According to DFT-LDA, B3V3N8 (Pm, monoclinic) (remark: doubtful: the gap is so narrow that the bands may be inverted) has a hole mass (harmonic mean over directions) of 1.079 m_e.
According to GGA-PBEsol, LaYLu2O6 (Pm, monoclinic) (-2% uniaxial deformation along [100]) (remark: doubtful) has a hole mass (harmonic mean over directions) of 1.118 m_e.
At the DFT-LDA level, Pb3ZnS2Se2 (Cm, monoclinic) shows a hole mass (harmonic mean over directions) of 0.615 m_e.
At the rev-vdW-DF2 level, Sc2InBN4 (P2/m, monoclinic) shows a hole mass (harmonic mean over directions) of 0.648 m_e.
At the mBJ level, PbTiO2Se (P4mm, tetragonal) shows a hole mass (harmonic mean over directions) of 0.568 m_e.
According to GGA-PBEsol, Sn2LaTaO6 (C2/m) has a hole mass (harmonic mean over directions) of 0.969 m_e.
According to GGA-PBE, PbSi4C5 (R3m, rhombohedral) has a hole mass (harmonic mean over directions) of 0.615 m_e.
At the TPSS level, KYTi2O6 (P4/mmm, tetragonal) shows a hole mass (harmonic mean over directions) of 1.381 m_e.
Experimentally, unstrained SiC (α, P63mc) has a hole mass of 1 m_e (weighted average). According to GGA-PBEsol, 39R-SiC (R3m) (+0.75% uniaxial strain along [0001]) has a hole mass (harmonic mean over directions) of 0.729 m_e, an energy relative to the unstrained cell of 0.950 meV/atom and a uniaxial stress, positive in tension of 3.959 GPa.
At the PBE+D3(BJ) level, W2MoS4Se2 (Cm, monoclinic) shows a hole mass (harmonic mean over directions) of 0.732 m_e.
At the DFT-LDA level, In2GaYN4 (Pm, monoclinic) (+2% uniaxial deformation along [001]) shows a hole mass (harmonic mean over directions) of 1.825 m_e.
According to DFT-LDA, BiSbSTe2 (R3m, rhombohedral) has a hole mass (harmonic mean over directions) of 0.188 m_e.
At the GGA-PBE level, ordered Hf0.75Zr0.25O2 (Amm2, orthorhombic) (-2.4% uniaxial deformation along [010]) shows a hole mass (harmonic mean over directions) of 1.157 m_e.
At the r2SCAN meta-GGA level, Li3TaSe2Te2 (F-43m, cubic) (remark: doubtful) shows a hole mass (harmonic mean over directions) of 1.324 m_e.
According to optB88-vdW, kalsilite (KAlSiO4) (P63) (-1% biaxial strain in the (11-20) plane) has a hole mass (harmonic mean over directions) of 1.982 m_e.
According to GGA-PBE, ordered In0.5Ga0.25Al0.25N (P3m1, trigonal) (ε_biax = +1% in the (0001) plane, all other strains zero) has a hole mass (harmonic mean over directions) of 0.281 m_e.